First-principles data

According to r²SCAN, TaW7N8 (space group Pm) has a lattice constant a of 5.738 Å, a lattice constant b of 2.864 Å and a lattice constant c of 9.986 Å.